Simulation summary

Task: estimate the MACE-MPA-0+D3(BJ) (machine-learned potential) result for Li2Mg2CO [R3m].
Answer: lowest Γ-point phonon frequency excluding acoustic modes (imaginary reported as negative) 236.4 cm⁻¹

Task: estimate the LDA result for MgLu2O4 [I4/mmm] (at a pressure of 6 GPa).
Answer: lowest Γ-point phonon frequency excluding acoustic modes (imaginary reported as negative) -138.3 cm⁻¹

Task: estimate the MACE-MPA-0+D3(BJ) (machine-learned potential) result for wurtzite copper monochloride [P63mc].
Answer: lowest Γ-point phonon frequency excluding acoustic modes (imaginary reported as negative) 28.97 cm⁻¹

Q: What does PBEsol give for In3GaPSb3 [Pmm2] (+0.75% isotropic strain within the (001) plane)?
A: The lowest Γ-point phonon frequency excluding acoustic modes (imaginary reported as negative) is 35.40 cm⁻¹.

Q: What does PET-OMAD-S+D3(BJ) (machine-learned potential) give for Al4SeS3 [P3m1]?
A: The lowest Γ-point phonon frequency excluding acoustic modes (imaginary reported as negative) is -47.03 cm⁻¹.

Q: What does PET-OMat-S+D3(BJ) (machine-learned potential) give for MgZnTe2 [P3m1]?
A: The lowest Γ-point phonon frequency excluding acoustic modes (imaginary reported as negative) is 32.19 cm⁻¹.

Q: What does r2SCAN give for rock-salt lithium chloride (+2% uniaxial deformation along [111], cell otherwise fixed) (remark: doubtful)?
A: The lowest Γ-point phonon frequency excluding acoustic modes (imaginary reported as negative) is 86.69 cm⁻¹.

Q: What does SevenNet-l3i5 (machine-learned potential) give for VCoSi [F-43m]?
A: The lowest Γ-point phonon frequency excluding acoustic modes (imaginary reported as negative) is 255.5 cm⁻¹.